α-cristobalite SiO2(101) with 4.9 single silanols per nm², band of the O-H stretch of weakly hydrogen-bonded OH bonded to Si (the lower in wavenumber of 2 such; one mode per cell) at the reacting site before the step O-HfI3* + H → O-HfI2* + HI (earlier: HfI4 binds at O-H and loses I as HI), 1.6 nm² cell by DFT (PBEsol) (remark: not checked against measurements) -> infrared intensity I_⊥ (per cell, field perpendicular to the surface plane) 130 km/mol